Simulation summary

crystal, system, theory, remark, lattice constant a [Å]
"titanium- and carbon-doped cubic rocksalt Al0.67Sc0.33N (2.08% of cation sites and 2.08% of anion sites, respectively)", "unstressed, disorder represented by a single Al31Sc16TiCN47 quasirandom cell", DFT-LDA, not checked against measurements, 4.183